At the r2SCAN+rVV10 level, the band of the torsion of OH bonded to Ru (mixed with the torsion of OH bonded to Si; one mode per cell) at the reacting site after the step O-Ru(C5H5)* + H2O → O-Ru(OH)* + CpH (earlier: RuCp2 binds at O-H and loses Cp as CpH) on (101) surface of α-cristobalite SiO₂ with 4.9 Q³ silanols/nm² (1.6 nm² cell) (remark: the product may have lower forms; less sure, as it couples to atoms that were held) shows a contribution of the assigned motion to the band of 60 %.
According to r2SCAN+rVV10, the band of the bend of CH bonded to two C and Ru (mixed with the C-C stretch of CH bonded to two C and Ru; the 4th highest in wavenumber of 7 such; 6 modes per cell) at the reacting site after the step RuCp2 → Ru(C5H5)* + C5H5* on bare Ru(0001) (1.0 nm² cell) (remark: the product may have lower forms) has a contribution of the assigned motion to the band of 65 %.